Calculations on In4GaAlN6 [Cm] (+1% uniaxial strain along [001]) with HSE06@PBE yield a calculated E_g^dir of 1.314 eV.